Calculated properties

PtAg2Au (space group P4/mmm) by DFT (LDA) → DOS within ~0.4 eV of EF 0.348 states/eV per atom
BAl₃Sb₄ (space group R3m), at 0.5 GPa by hybrid DFT (HSE06) (remark: doubtful) → calculated min. direct gap 0.214 eV